First-principles data

With B3LYP-D4/C-PCM with no outer waters, we obtain for [Fe(NH3)6]²⁺ in aqueous solution (octahedral, S = 2) a shortest bond length from Fe to ammonia of 2.235 Å and a longest bond length from Fe to ammonia of 2.259 Å.